DFT results

Task: estimate the PBE+U result for cubic perovskite SrFeO3 (space group #221).
Answer: largest on-site spin moment 3.651 μ_B
Measurements on it find an ordered moment of 2.7 μB (cubic perovskite, for Fe, spiral order, near-stoichiometric oxygen).

Q: What does HSE06 give for NbCrN2 (space group P4/mmm) (+3% uniaxial strain along [100], other dimensions held)?
A: The largest on-site spin moment is 3.075 μ_B.

Task: estimate the rSCAN result for Hf1 O6 V2 (space group #21) (AFM, alternating (110) planes).
Answer: largest on-site spin moment 0.605 μ_B

Q: What does r²SCAN give for Cr6 O16 Sr4 Te1 (space group #5)?
A: The largest on-site spin moment is 2.750 μ_B.

Task: estimate the r²SCAN result for Fe3Co2NbO8 (space group C2).
Answer: largest on-site spin moment 3.940 μ_B

Task: estimate the PBE result for η-carbide Mo4Co2C.
Answer: largest on-site spin moment 0.360 μ_B

Q: What does LDA+U give for Br2 Mn1 (space group #12) (under biaxial strain of -0.8% in the (001) plane)?
A: The largest on-site spin moment is 4.557 μ_B.
Measurements on unstrained Br2 Mn1 (trigonal, P-3m1) find an ordered moment of 5 μB (for Mn, 1.35 K).

Q: What does LDA give for Fe1 Na1 O6 Y2 (space group #148) (+1.5% axial strain in the [0001] direction)?
A: The largest on-site spin moment is 2.495 μ_B.

Q: What does HSE06 give for a two-dimensional (2D) nanosheet of Cl6 Ir1 Ru1 (+2% uniaxial strain along the shortest lattice vector, other dimensions fixed)?
A: The largest on-site spin moment is 0.871 μ_B.

Q: What does r²SCAN+rVV10 give for Hf1 N2 V1 (space group #123) (ferromagnetic) (remark: doubtful)?
A: The largest on-site spin moment is 1.785 μ_B.

Task: estimate the r²SCAN result for Fe2 K14 O9 (space group #1).
Answer: largest on-site spin moment 3.920 μ_B

Q: What does r²SCAN give for Ba2 Co1 Ga3 O8 (space group #4)?
A: The largest on-site spin moment is 2.970 μ_B.